Task: estimate the r²SCAN+rVV10 result for the band of the bend of OH bonded to Si (mixed with the Si-O stretch of OH bonded to Si; the lower in wavenumber of 2 such; 2 modes per cell) at the reacting site after the step O-H* + SiMe3Cl → O-SiMe3* + HCl on amorphous SiO2 with 4.1 OH per nm² (1.5 nm² cell) (remark: not checked against measurements; one small patch, and a learned potential made the glass; the product may have lower forms).
Answer: surface-normal component of the infrared intensity per cell 56 km/mol